First-principles data

formula, space group, system, method, result
rhombohedral LuZrN2, R-3m, -, r²SCAN, average volume per atom 13 Å³/atom
tetragonal BaSrZnWO6, I-4, no spin, HSE06, formation energy from the elements -2.5 eV atom⁻¹
orthorhombic Ca7Tl3N2, Cmmm, -, r²SCAN, elongation of the equilibrium crystal shape 1.03; flatness of the Wulff polyhedron 1.005; surface area fraction of the dominant form on the equilibrium crystal shape 25 %; area-weighted mean surface energy from the Wulff construction 0.79 J/m²; E_form (5 nm NP) -0.600 eV atom⁻¹; equilibrium morphology sphericity 0.92
tetragonal PdSe (palladium(II) selenide), P42/mbc, -, r²SCAN, total magnetic moment per atom 0.0 μ_B/atom